First-principles data

r2SCAN meta-GGA run on CaAg2Au4Ge (R-3m) finished: mean Bader charge (Ca) = 1.42 e, mean Bader charge (Ag) = 0.10 e, mean Bader charge (Au) = -0.53 e, mean Bader charge (Ge) = 0.49 e
HSE06 hybrid DFT run on SrCaCu2O4 (I4/mmm) finished: sizes of the largest moments within atomic spheres (Cu) = 0.64 μB
r2SCAN meta-GGA run on Y4Pd3Al (Pmm2) finished: interband ε2 (0.5 eV) = 72, interband ε2 (0.75 eV) = 54, interband ε2 (1 eV) = 39, interband ε2 (1.25 eV) = 29, interband ε2 (1.5 eV) = 23, interband ε2 (2 eV) = 14
r2SCAN meta-GGA run on Mg4SnSb (P4/mmm) finished: field gradient Vzz (Sb) = -0.70 ×10²¹ V/m², field gradient's asymmetry (Sb) = 0.00, quadrupole coupling size (Sb) = 9.23 MHz, highest NQR line (Sb) = 2.77 MHz
r2SCAN meta-GGA run on Rb2KF6 (Pm) finished: hole mass (normal to the ab plane) = 2.9 m_e
r2SCAN+rVV10 run on InZrTe2 (R3m) finished: permittivity at 633 nm (ε1) = 4.2, permittivity at 633 nm (ε2) = 8.2
r2SCAN+rVV10 run on Ba2SiTe4 (P2_1/m) finished: bulk over shear modulus = 2.22, longitudinal sound speed = 2.85 km/s, transverse sound speed = 1.51 km/s, mean sound speed = 1.69 km/s, Debye temperature = 151 K, minimum lattice thermal conductivity = 0.29 W/(m K)
HSE06 hybrid DFT run on Sn6As2TeS3 (C2/m) finished: theoretical band gap = 0.00 eV
r2SCAN meta-GGA run on Th7Os3 (P6_3mc) finished: interband ε2 (3 eV) = 16, interband ε2 (5 eV) = 10
r2SCAN meta-GGA run on Zr2MnIr3Si4 (P-4m2) finished: states at Fermi level with spin-orbit coupling = 0.37 per eV per atom, cohesive energy with spin-orbit coupling = 6.11 eV/atom
r2SCAN meta-GGA run on CoRhPt2 (Cmmm) finished: absorption of a small sphere in water (400 to 700 nm) = 11 μm²/μm³, absorption of a small sphere in water (700 to 1350 nm) = 2.5 μm²/μm³
r2SCAN meta-GGA run on Ca2Ir3Al (P63/mmc) finished: theoretical band gap with spin-orbit coupling = 0.00 eV
r2SCAN meta-GGA run on Pd3InSb2 (P21/m) finished: interband ε2 (3 eV) = 13, interband ε2 (5 eV) = 7.6
r2SCAN shifted to the HSE06 gap run on Li3CuS2 (Ibam) finished: refractive index at long wavelengths = 2.11, electronic permittivity = 4.45, refractive index at 589 nm = 2.20, birefringence at long wavelengths = 0.010, birefringence at 589 nm = 0.027, Abbe number = 18
r2SCAN meta-GGA run on Ca4Zn (P-421c) finished: mean Bader basin volume (Ca) = 24.9 Å³, mean Bader basin volume (Zn) = 72.7 Å³
r2SCAN meta-GGA run on AgAu2 (Cmcm) finished: mean Bader basin volume (Ag) = 15.4 Å³, mean Bader basin volume (Au) = 18.4 Å³